Calculated properties

HgKS2Tl (P2/c, monoclinic) | r2SCAN+rVV10 | energy separation ΔE to the next valence band 0.25 eV
Te3TiZr (P21/m, monoclinic) | r2SCAN+rVV10 | bulk modulus K 49 GPa